DFT (PBEsol) predicts that N diffusion along the Σ9 (221)[1-10] symmetric tilt grain boundary in fcc Rh (remark: the same calculation in r2SCAN missed its lab check) has an activation energy including any defect formation (along [1-10]) of 0.65 eV, an activation energy including any defect formation (along [11-4]) of 1.74 eV, an activation energy in the easiest direction minus the bulk's of -0.75 eV and an activation energy in the easiest direction minus the bulk's, plus the segregation energy of -1.84 eV. r2SCAN meta-GGA gives S diffusion in fcc Au (bulk) (remark: this method missed its lab check) an activation energy including any defect formation of 0.58 eV. RPBE predicts that P diffusion along the coincidence interface of Cu(111) with bcc Ta(110) (matched at 14:10 surface cells, rotated by 10.2°, Ta strained by 3.1% and -2.7%) (remark: the same calculation in r2SCAN missed its lab check; an idealized interface) has an activation energy including any defect formation (along [-101]) of 1.70 eV, an activation energy including any defect formation (along [1-21]) of 1.70 eV, an activation energy in the easiest direction minus the bulk's of 0.41 eV and an activation energy in the easiest direction minus the bulk's, plus the segregation energy of -0.81 eV. RPBE predicts that B diffusion along the Σ3(111)[1-10] symmetric tilt GB in fcc Cu (remark: the same calculation in r2SCAN missed its lab check) has an activation energy including any defect formation (along [1-10]) of 0.69 eV, an activation energy including any defect formation (along [11-2]) of 0.69 eV, an activation energy in the easiest direction minus the bulk's of -0.19 eV and an activation energy in the easiest direction minus the bulk's, plus the segregation energy of -0.18 eV.